PET-MAD (a learned potential) run on Σ5(310) Mo grain boundary with C at interstitial sites 1 and 2 and O at the tight substitutional site finished: E_seg per defect = -1.32 eV, grain boundary energy per unit area = -2.39 J/m^2, grain boundary excess volume = 1.47 Å
kinetic Monte Carlo on the mean of r2SCAN and BEEF-vdW run on oxygen on a monolayer of Pt on Ru(0001), after 3 L of O2 at 400 K finished: oxygen surface coverage = 0.00 ML
DFT-HSE06 run on Na jump across Si(II)-O-Si(IV) bridge no. 15 (bond angle 142°) in model A of the SiO2/Si(001) interface with total charge +1 finished: formation energy referenced to the atom in crystalline Si and the host in the same charge state = -4.44 eV, energy change ΔE of the diffusion jump = 1.07 eV, migration barrier = 1.35 eV
r2SCAN (our DFT code, four layers) run on O on the Re(0001)-supported Ru monolayer with an interlayer of Ir (slab strained by +8%) finished: E_ads(O) at 1/4 ML = -3.83 eV, frequency of the oxygen vibration normal to the surface at 1/4 ML coverage = 365 cm-1
HSE06 (VASP, on a learned potential's structure) run on one oxygen atom moving along the Si⁰–Si⁺¹–O pathway (entry 21, with a 2.38 Å Si–Si bond and a 127° Si–O–Si angle) at the model E interface between (111) silicon and SiO2 at -1.5% strain and charge +1 finished: energy change ΔE of the diffusion jump = 5.28 eV, migration barrier = 5.28 eV
PET-OMATPES (a learned potential) run on a Σ9(221) grain boundary in Co with C in hole 1 and C in hole 3 finished: E_seg per defect = -0.456 eV, grain boundary energy per unit area = 0.547 J/m^2, grain boundary excess volume = 0.485 Å
PET-MAD (a learned potential) run on Cu Σ27(115) grain boundary finished: grain boundary energy per unit area = 0.778 J/m^2, grain boundary excess volume = 0.167 Å
a tunnelling model on HSE06 + SOC run on sample 3 of the Si/amorphous Ni0.50Si0.50 junction with Si replaced by P at site 10 of the film (neighbour shell of 7 Ni and 2 Si) finished: log10(ρc [Ω·cm²]) = -8.47
DFT-r2SCAN run on substitutional P on Si site 4 (3 Ti and 3 Si neighbors) in layer 2 of the a-Ti0.50Si0.50/Si interface (sample 17) finished: dopant-induced volume change ΔV = -1.92 Å3, energy remaining after the dopant is removed = 0.00044 eV, absolute residual volume change after dopant removal = 0.086 Å3
PET-MAD (a learned potential, grain ang: 16, relaxed ang: 12) run on a Σ3(111) grain boundary in Cu with its roomy atom taken out and S for its tight atom, in a 3-fold cell finished: E_seg per defect = -0.207 eV, grain boundary energy per unit area = 0.763 J/m^2, grain boundary excess volume = 1.39 Å
r2SCAN (VASP, free layers: 2, k points: 12, layers: 4) run on O on Be/Co/Be(0001) (ε = +4%) finished: E_ads(O) at 1/4 ML = -4.44 eV, differential O adsorption energy from 1/4 to 1/2 ML = -4.52 eV, differential adsorption energy of oxygen on going from 1/2 to 1 monolayer = -3.42 eV, frequency of the oxygen vibration normal to the surface at 1/4 ML coverage = 475 cm-1
PET-MAD (a learned potential) run on Mo Σ9(221) grain boundary with vacancies at both the loose site and the tight site finished: E_seg per defect = -1.38 eV, grain boundary energy per unit area = 3.37 J/m^2, grain boundary excess volume = 0.601 Å
PET-MAD (a learned potential) run on O on Al/Pt/Al(111) (ε = +2%) finished: E_ads(O) at 1/4 ML = -5.39 eV, differential O adsorption energy from 1/4 to 1/2 ML = -5.83 eV, differential adsorption energy of oxygen on going from 1/2 to 1 monolayer = -6.39 eV, frequency of the oxygen vibration normal to the surface at 1/4 ML coverage = 367 cm-1
PET-MAD (a learned potential) run on C diffusion via the S-Si⁴⁺-O path with S substituting for O at the SiO2/Si(110) interface (model A, -0.1% strain, around 6, ∠Si-O-Si = 128° and 138°) finished: ΔE_f referenced to the same atom in the Si crystal = 3.36 eV, energy change ΔE of the diffusion jump = 1.48 eV
OrbMol (a learned potential, on PBE0 structures) run on CHF insertion into H3C-SiH3 finished: barrier to insertion = 17.68 kJ mol⁻¹, ΔE_r = -324.17 kJ mol⁻¹, S–T splitting of the inserting fragment = 65.71 kJ mol⁻¹
a tunnelling model on HSE06 + SOC run on substitutional B on Si site 2 (3 Co and 4 Si neighbors) in layer 1 of the a-Co0.50Si0.50/Si interface (sample 1) finished: log10(ρc [Ω·cm²]) = -8.94
PET-MAD (a learned potential) run on Cu hopping along Si⁰-Si³⁺-O at a Si(111)/SiO2 interface, model E (entry 33: Si-Si 2.43 Å, Si-O-Si 131°) finished: energy change ΔE of the diffusion jump = 1.84 eV, migration barrier = 1.84 eV
r2SCAN (VASP, relaxed) run on S_Ge at the a-Ti0.50(Si,Ge)0.50/Si0.5Ge0.5 interface (layer 1, site 3, neighbors: 1 Ti + 2 Ge + 1 Si, sample 20) finished: E_seg relative to the bulk = -2.03 eV, ΔSBH for electrons = -0.189 eV, dopant-induced volume change ΔV = 10.4 Å3
PET-MAD (a learned potential) run on O hopping along Si⁰-Si³⁺-SiH2(for O) at a thick Si(001)/SiO2 interface, model F (entry 7: Si-Si 2.35 Å, Si-O-Si 131°) finished: energy change ΔE of the diffusion jump = 0.582 eV, migration barrier = 1.64 eV
PET-MAD (a learned potential) run on Ge hopping along Si¹⁺-O-C(for Si²⁺) at a Si(110)/SiO2 interface, model A (across 10: Si-O-Si 139°) finished: energy change ΔE of the diffusion jump = -1.46 eV, migration barrier = 1.20 eV
r2SCAN (VASP, relaxed) run on Se hopping along Si⁰-Si¹⁺-PH(for O) at a Si(111)/SiO2 interface, model E (entry 21: Si-Si 2.38 Å, Si-O-Si 127°) finished: energy change ΔE of the diffusion jump = 0.442 eV, migration barrier = 2.11 eV
a tunnelling model on r2SCAN (VASP, relaxed) run on S for Ge in plane 2 (site 3, with 1 Ti and 4 Ge as neighbours) at a contact of amorphous Ti0.50Ge0.50 on Ge, sample 1 finished: log10(ρc [Ω·cm²]) = -9.52
PET-MAD (a learned potential, free layers: 2, layers: 4) run on O2/Pt(111) (θ_O = 1/2 ML) finished: dissociation barrier of O2 = 0.00 eV, O2 dissociative chemisorption energy = -1.02 eV
r2SCAN (our DFT code) run on Co Σ19(331) GB with N_i at site 1 finished: RA product = 1.034 fΩ m²
the mean of r2SCAN and BEEF-vdW run on O2 on Pd(111), with oxygen at 3/8 ML, beside the pair finished: dissociation barrier of O2 = 1.2 eV, O2 dissociative chemisorption energy = 0.104 eV, work function before O2 adsorption = 6.20 eV
PET-MAD (a learned potential) run on Be diffusion along Si⁴⁺–O–Si⁴⁺ in a-SiO2 (model B, crossing 27, ∠Si–O–Si = 137°) finished: energy change ΔE of the diffusion jump = -0.177 eV, migration barrier = 0.724 eV
PET-MAD (a learned potential) run on +4%-strained Ni(1 ML)/Cu(111) surface with adsorbed oxygen finished: E_ads(O) at 1/4 ML = -4.11 eV, differential O adsorption energy from 1/4 to 1/2 ML = -3.30 eV, differential adsorption energy of oxygen on going from 1/2 to 1 monolayer = -1.73 eV, frequency of the oxygen vibration normal to the surface at 1/4 ML coverage = 458 cm-1
PET-MAD (a learned potential, unrelaxed) run on Ga substituting for Ge in plane 3 (site 5, 2 Ge and 2 Si neighbors) at the a-Ti0.50(Si,Ge)0.50/Si0.5Ge0.5 interface, wide sample 7 finished: E_seg relative to the bulk = 0.0513 eV
PET-MAD (a learned potential) run on oxygen on Zr(0001), after 1000 L of O2 at 300 K finished: differential O adsorption energy at the final coverage = -6.46 eV, average E_ads of O = -6.82 eV
PET-MAD (a learned potential) run on oxygen on a monolayer of Re on Pd on Au(111) finished: E_ads(O) at 1/4 ML = -5.73 eV, differential O adsorption energy from 1/4 to 1/2 ML = -5.06 eV, differential adsorption energy of oxygen on going from 1/2 to 1 monolayer = -3.13 eV, frequency of the oxygen vibration normal to the surface at 1/4 ML coverage = 379 cm-1
r2SCAN (our DFT code, relaxing) run on Σ3(112) grain boundary in Mo with O in hole 1 and O in hole 2 and S for its tight atom, in a 2-fold cell finished: E_seg per defect = -1.31 eV, grain boundary energy per unit area = -1.99 J/m^2, grain boundary excess volume = 1.10 Å
DFT-HSE06 run on Sb hopping along Si²⁺-O-Si²⁺ at a Si(001)/SiO2 interface, model A (across 14: Si-O-Si 142°) at -5.0% strain finished: ΔE_f referenced to the same atom in the Si crystal = 3.07 eV, migration barrier = 0.3 eV